Computed values

amorphous InGaZnO4 (cooled at 270 K/ps), O atom (bonded to 2 In and 2 Ga at 1.86 to 2.26 Å), defect-free, quenched sample 1
functional: r2SCAN with semicore states
remark: such values missed their lab check; a learned potential made the glass; the sign means little, as η is near 1
C_Q(¹⁷O): 2.37 MHz